Calculated properties

We ran HSE on a F interstitial next to Bi at a substitutional site in Si (in its lowest form at each charge) (remark: the pair may not be bound; a charge isn't stable at this strain) and found that its change in formation energy at -2% biaxial strain in the (001) plane in the most favourable orientation (charge +2, Fermi level at the valence band top) is 625 meV.